Simulation summary

According to HSE06 (partly with r2SCAN force constants) + T-matrix and Boltzmann transport, V_O in corundum-type Ga2O3 (defect charge +2, conc. 1E20 cm-3, w/o free-carrier scattering, directional avg.) (remark: the same calculation in r2SCAN missed its lab check on dopants that give free carriers; the defect's scattering is probably a little low; the change in the bonds probably reaches beyond the atoms calculated; a lower structure may have been missed; this charge state may not be the stable one) has a reduction in lattice thermal conductivity at room temperature of 14 % and an excess thermal resistivity at room temperature of 12 m K/kW.
According to HSE06 (partly with r2SCAN force constants) + T-matrix and Boltzmann transport, a Li(Si) center in 4H-SiC (4H polytype, quasicubic silicon site, -3 charge state, defect density 1 × 10²⁰ cm⁻³, without phonon-electron scattering, orientational average) (remark: the same calculation in r2SCAN missed its lab check on dopants that give free carriers; the defect's scattering is probably a little low) has a reduction in lattice thermal conductivity at room temperature of 37 % and an excess thermal resistivity at room temperature of 1.3 m K/kW.